Simulation summary

According to r²SCAN+D3(BJ)-ATM, a neutral Zr_Ti center in ordered Zr0.5Ti1.5C (space group P-3m1, No. 164) (relative to the pure elements, supercell of 36 atoms) has a formation enthalpy of 0.23 eV. At the DFT-HSE06 level, LaIr2In2 (space group I4/mmm) (remark: doubtful: it includes the strain energy of another functional's geometry) shows an enthalpy of formation of -0.54 eV/atom. At the DFT-PBEsol level, a neutral O_i center in AgGa2Se4 (space group P-42m, No. 111) (relative to the pure elements, supercell of 28 atoms) shows a formation enthalpy of -0.78 eV. At the BLYP level, a (100) film of YCo2BGe (thickness t ≈ 7 Å (ordered-cell indices), Pt substitution at the outermost Co sites) shows a workfunction of 3.47 eV.